{"compound": "KMoN2", "space_group": "C2/c", "method": "r2SCAN+rVV10", "magnetization M [μB per atom]": 0.00}
{"compound": "Nb3Sn2C2", "space_group": "R-3m", "method": "r²SCAN", "magnetization M [μB per atom]": 0.00}
{"compound": "BaSc4Ti22Tc24", "space_group": "P4/mmm", "method": "r²SCAN", "magnetization M [μB per atom]": 0.00}
{"compound": "BaTi8NbGa26AlO5", "space_group": "I4mm", "method": "r²SCAN", "magnetization M [μB per atom]": 0.00}
{"compound": "NaBi2", "space_group": "P-421m", "method": "r2SCAN+rVV10", "magnetization M [μB per atom]": 0.00}
{"compound": "Zn15SnS16", "space_group": "I-43m", "method": "r2SCANh", "magnetization M [μB per atom]": 0.00}
{"compound": "Cd16PdTe15", "space_group": "I-43m", "method": "r²SCAN", "magnetization M [μB per atom]": 0.00}
{"compound": "Ta2O5 (tantalum pentoxide)", "space_group": "Pnma", "method": "r²SCAN", "magnetization M [μB per atom]": 0.00}
{"compound": "LaPd5CuSn", "space_group": "P4/mmm", "method": "r²SCAN", "magnetization M [μB per atom]": 0.00}
{"compound": "Na4W11Si18", "space_group": "P4/nmm", "method": "r2SCAN+rVV10", "magnetization M [μB per atom]": 0.00}
{"compound": "BiAsO3", "space_group": "P2/c", "method": "r2SCANh", "magnetization M [μB per atom]": 0.00}
{"compound": "Mo3AsTe3", "space_group": "P63/m", "method": "r2SCAN+rVV10", "magnetization M [μB per atom]": 0.19}